Calculated properties

- Au2F [C2]: r²SCAN mean interband ε2 from 800 to 2500 nm 4.3
- ZrTiSbAs [P63mc]: r²SCAN mean interband ε2 from 800 to 2500 nm 33